Simulation summary

With CCSD(T)//PBE0-D3(BJ), we obtain for the gas-phase reaction P(NMe2) → P + NMe2 (remark: not checked against measurements) a bond dissociation enthalpy at 298 K of 273.3 kJ/mol. Calculations on the reaction O-Hf(C5H5)(NMe2)2* + H2O → O-Hf(C5H5)(NMe2)(OH)* + HNMe2 (co-reactant's ligand exchange; following O-H* + HfCp(NMe2)3 → O-Hf(C5H5)(NMe2)2* + HNMe2; the grafted Hf is bonded to two O of the surface) on hydroxylated ZrO₂ (monoclinic) (1̄11), 4.5 bridging OH/nm^2 (A = 1.33 nm² per surface cell) with RPBE//r2SCAN+rVV10 (remark: not checked against measurements) yield an adsorption energy before reaction (negative if bound) of -0.60 eV, a reaction energy (from the separated reactants to the separated products) of -0.63 eV, a reaction energy (from the separated reactants to the separated products, at the best site found) of -1.91 eV, a reaction energy (from the separated reactants to the adsorbed products, before desorption) of -0.54 eV and a desorption energy of the gaseous product of -0.09 eV. Calculations on CrB-type YSi (Cmcm) (averaged over orientations, single crystal with fully diffuse surfaces) with r2SCAN + a Boltzmann size-effect model (remark: not checked against measurements; its bulk resistivity comes from a calculation that missed its lab check) yield a square-wire resistivity at 295 K (5 nm wide) of 118 μΩ cm, a square-wire resistivity at 295 K (10 nm wide) of 78.5 μΩ cm, a square-wire resistivity at 295 K (20 nm wide) of 59.0 μΩ cm and a square-wire resistivity at 295 K (50 nm wide) of 47.9 μΩ cm. Calculations on a Ga atom (bonded to 4 O; 2.86 Å from the defect) at an O vacancy holding one H (charge +1; as H on metal; the missing O was bonded to 1 In and 2 Ga; nearest metals Ga at 1.9 Å, In at 2.5 Å, Ga at 2.9 Å, Ga at 2.9 Å and Ga at 3.3 Å) in amorphous oxide with a metal composition of In:Ga:Zn = 1:4:1 with HSE06 on r2SCAN geometries (remark: such values missed their lab check; a learned potential made the glass) yield a quadrupole coupling C_Q of ⁷¹Ga of 57.8 MHz. Calculations on a Mo atom (bonded to 4 N) of gaseous tetrakis(dimethylamido)molybdenum (Mo(NMe2)4) (in the isolated-molecule limit) with RPBE ΔSCF on r2SCAN+rVV10 geometries (remark: its lab check passed, but lacked some of these elements; less sure for a transition metal in a compound) yield a core-level Mo 3d5/2 binding-energy shift (relative to Mo bonded to 6 C in gaseous hexacarbonylmolybdenum) of -1.39 eV. Calculations on a substrate-free GeO₂ film (tetragonal rutile, P42/mnm) with (001) orientation and 3 layers of cations (uncovered surfaces, symmetry kept fixed) with r2SCAN+rVV10 (remark: not checked against measurements; keeps its phase only while its symmetry is held; the k-mesh can miss a band edge) yield an electron affinity (from the bulk band edge, mean of both faces) of 5.29 eV. Calculations on the product complex (PC) for the ligand exchange TaF₅(g) + AlI₃(g) → TaF₄I(g) + AlFI₂(g) (spin-zero state) with ωB97M-V//ωB97X-D3(BJ) (remark: not checked against measurements) yield an enthalpy at 298 K relative to the separated reactants of -121.5 kJ/mol. With RPBE//r2SCAN+rVV10, we obtain for the reaction La* + 3 F* + 2 Hhfac(g) → La vacancy + LaF(hfac)2(g) + 2 HF(g) at a top La atom (originally bonded to 9 F) on LaF3(0001) (1.33 nm² cell) (remark: r2SCAN+rVV10 missed its lab check on which materials etch) an overall reaction energy per atom removed of 2.55 eV. With HSE06//r2SCAN+rVV10, we obtain for the (101) face of low cristobalite (SiO₂), starting from 4.9 F nm⁻², following replacement of 3.7 O nm⁻² at a ratio of 2 F per O (surface area of 1.63 nm² per cell) a highest occupied level of the slab's upper half (relative to vacuum) of -10.73 eV and a lowest unoccupied level of the slab's upper half (relative to vacuum) of -2.11 eV. Calculations on MeC(NMe)2* + NH₃* → MeC(NMe)(NHMe)* + NH₂* on Cu(111) (HMe-amd: N,N'-dimethylacetamidine, Me-amd: N,N'-dimethylacetamidinate) with harmonic transition-state theory on optB88-vdW//rev-vdW-DF2 (remark: the same calculation in rev-vdW-DF2 missed its lab check on barriers) yield a log10 of the forward rate constant in s⁻¹ (200 °C, per site at unit coverages) of 3.8, a log10 of the forward rate constant in s⁻¹ (300 °C, per site at unit coverages) of 5.1, a log10 of the forward rate constant in s⁻¹ (400 °C, per site at unit coverages) of 6.0 and a log10 of the backward rate constant in s⁻¹ (300 °C, per site at unit coverages) of 10.4. Calculations on O vacancy near the amorphous HfO₂/amorphous InGaZnO₄ interface (0.7 Å deep in the a-HfO₂ layer measured from interface 2, bonded to 2 Hf and 1 Zn) with HISS (remark: one site in one model; one charge is only metastable; a lower structure may be missing; the same calculation in HSE06 missed its lab check) yield a transition level above valence band of amorphous InGaZnO4 (+2/0) of 4.29 eV. Calculations on Mo_4 on α-Al₂O₃(0001) with 15.3 μ-OH per nm² (hydroxylated surface) (unreacted on the surface) with r2SCAN+rVV10 (remark: this method missed its lab check; the flat form isn't level) yield an energy of the heaped or upright form less the flat-lying form of -0.14 eV. With transition-state theory with Eckart tunneling on r2SCAN-D4//ωB97X-D3(BJ), we obtain for the gas-phase ligand exchange Ru(C2H5)Cp(CO)2 + AlH3 → RuHCp(CO)2 + AlH2(C2H5) (remark: not checked against measurements) a log10 of the rate constant in cm³ molecule⁻¹ s⁻¹ (100 °C, high-pressure limit) of -26.9, a log10 of the rate constant in cm³ molecule⁻¹ s⁻¹ (200 °C, high-pressure limit) of -24.2, a log10 of the rate constant in cm³ molecule⁻¹ s⁻¹ (300 °C, high-pressure limit) of -22.3 and a log10 of the rate constant in cm³ molecule⁻¹ s⁻¹ (400 °C, high-pressure limit) of -21.0. Calculations on Co on B's site in cubic BAs (F-43m) (in its lowest form at each charge) with DFT-HSE06 (remark: not checked against measurements) yield a transition level above valence band (0/-1) of 0.34 eV, a pressure coefficient of the transition level's height above the valence band (0/-1) of 7 meV/GPa and a pressure coefficient of the transition level's depth below the conduction band (0/-1) of -14 meV/GPa. Calculations on an O atom (bonded to 2 In and 2 Zn; 3.53 Å from the defect) at an O vacancy holding two H (charge +2; as one H on metal and a hydroxyl; the missing O was bonded to 1 In, 1 Ga and 1 Zn; nearest metals In at 2.0 Å, Ga at 2.0 Å, Zn at 2.5 Å, Zn at 2.9 Å and Ga at 2.9 Å) in non-crystalline InGaZnO₄ formed by cooling at 3 kelvin per picosecond with HSE06 on r2SCAN geometries (remark: such values missed their lab check; a learned potential made the glass) yield a quadrupole coupling C_Q of ¹⁷O of 2.68 MHz. With rev-vdW-DF2, we obtain for the reaction Ru(CH3C(O)CHC(CH2)O)(acac)(CO)2* → Ru(acac)(CO)2* + CH3C(O)CHC(CH2)O* on Ru(10-15) (acac: acetylacetonate) (remark: the barrier may be far too high, as the path may not begin at the reactant's lowest pose) a Ru-O distance in the transition state (breaking bond) of 2.20 Å, a magnitude of the transition state's imaginary frequency (rigid slab) of 88 cm-1, a net Bader charge on the adsorbate in the transition state of -1.73 e and a zero-point correction to the forward barrier of 0.01 eV. Calculations on the reaction AlH(CH₃)₂* + CuI* → AlH(CH₃)₂I* + Cu* on the Al-terminated θ-CuAl₂(001) surface with RPBE//rev-vdW-DF2 (remark: the surface itself rearranges) yield an activation barrier from the separately adsorbed reactants of 0.79 eV. Calculations on a vacancy of Al next to a vacancy of N in wurtzite AlN (P63mc) (charge -2) with DFT-r2SCAN (remark: the vacancy's electrons may be shared out unevenly) yield a Bader charge of Al (mean over 4 atoms 3.2 Å from the defect's centre) of 2.39 e, a Bader charge of N (mean over 2 atoms 3.2 Å from the defect's centre) of -2.41 e, a Bader charge of Al (mean over 2 atoms 3.6 Å from the defect's centre) of 2.40 e, a Bader charge of N (mean over 2 atoms 3.6 Å from the defect's centre) of -2.41 e and a Bader charge of Al (mean over 2 atoms 3.9 Å from the defect's centre) of 2.40 e. With B2GP-PLYP-D3(BJ)//ωB97X-D3(BJ), we obtain for the capture of a free electron by vapor-phase Ru(CO)₃(N₂) with dissociation to Ru(CO)₂(N₂)⁻ + CO (remark: not checked against measurements) a thermochemical threshold energy at 0 K of 0.10 eV. With ωB97X-D3(BJ), we obtain for the product adduct of Si(OH)(OSiH₃)₃ and N(CH₃)₃ resulting from the gas-phase reaction between HN(CH₃)₂ and Si(OCH₃)(OSiH₃)₃ (singlet; second reactant: a molecular model of a methoxy group; surface modeled: silica) a H-N distance (bond that the reaction breaks) of 1.70 Å, a H-N Mayer bond order (bond that the reaction breaks) of 0.12, a C-O distance (bond that the reaction breaks) of 3.54 Å, a C-O Mayer bond order (bond that the reaction breaks) of 0.00, a H-O distance (bond that the reaction forms) of 1.01 Å and a H-O Mayer bond order (bond that the reaction forms) of 0.85. Calculations on Si–O bond rupture in the Si(OSiH₃)₂(NH₂)-OSiH₃ cluster model of silicon oxynitride on acid hydrolysis by H₃O⁺ in aqueous medium (microsolvated by 3 extra waters, 1 mol/L etchant, associative route) with PBE0-D3(BJ)/SMD//B3LYP-D4 (remark: this method missed its lab check) yield a Gibbs energy barrier at 25 °C (largest rise from the reactants or any minimum reached first) of 31.0 kJ/mol and a log10 of the Eyring rate per bond in s⁻¹ (25 °C, 1 mol/L of etchant) of 7.4. With RPBE//rev-vdW-DF2, we obtain for CHOH on W(110) (remark: the same calculation in rev-vdW-DF2 missed its lab check; some starts fell apart, so it may be short-lived) a formation energy (against CH4(g), H2O(g) and H2(g)) of 1.57 eV. Calculations on the aqueous cleavage of the P-O bond of PO(OH)2-OPO(OH)2 (a cluster model of phosphosilicate glass) by OH⁻ (3 further explicit waters, etchant at 1 mol/L, dissociative path) with PBE0-D3(BJ)/SMD//B3LYP-D4 (remark: this method missed its lab check) yield a Gibbs energy barrier at 25 °C (largest rise from the reactants or any minimum reached first) of 116.8 kJ/mol and a log10 of the Eyring rate per bond in s⁻¹ (25 °C, 1 mol/L of etchant) of -7.7. With r2SCAN+rVV10, we obtain for Mo(C6H6)2 adsorbed on clean Co(0001) (A = 0.84 nm² per cell) (remark: a structure isn't fully relaxed; crowded by its periodic images; the adsorbed molecule has a nearly broken bond) a molecular adsorption energy (negative if bound) of -2.10 eV.